Calculated properties

[HSE06+D3] TeAsCl (No. 12): mean distance between the chlorine site and the 2 closest atoms = 2.750 Å